Calculated properties

Task: estimate the r²SCAN result for cubic Laves phase Al2La (Fd-3m) (at 1.5 GPa) (remark: without LO-TO splitting).
Answer: top zone-centre optical mode 326 cm^-1

Task: estimate the GGA-PBE result for CuPt-ordered In0.5Ga0.5Sb.
Answer: formation enthalpy -0.12 eV per atom